Computed values

PBEsol+DMFT gives the (001) surface plane of Pd4Te (P-42_1c, #114) (8.6 Å film) a largest lasting moment of a d shell in the paramagnet of 0.055 μB, a largest instantaneous moment of a d shell of 0.669 μB and a mass enhancement of the quasiparticles of 1.085.